Calculated properties

At the r2SCAN+rVV10 level, ordered Ge1.5Si0.5C in P3m1, no. 156 shows a cell volume per atom of 15.3 Å3/atom.
At the DFT-PBE level, CdZnO2 in Cm (-0.5% uniaxial strain along [010]) shows a longest O bond length in the first coordination shell of 2.225 Å and a ⟨ε_⊥⟩ of 0.180 %.
According to WC, Rb2NaSbI6 in P4/mmm, no. 123 has a ΔH_f of -1.31 eV atom⁻¹.
According to DFT-HSE06, CuAlF4 in Cmmm (at 2 GPa) has a calculated band gap of 2.92 eV.